With mBEEF, we obtain for La2GaTe (Cmcm) a density of states within about 0.2 eV of the Fermi level of 0.697 states/eV per atom.